DFT results

According to SCAN+rVV10, Cd6Te5Se (space group Cm, no. 8) has a harmonic mean of the directional hole effective masses of 0.190 m0.